Simulation summary

With r2SCAN+rVV10, we obtain for MoBi2S (space group C2/m) a formation energy from the elements of -0.31 eV/atom.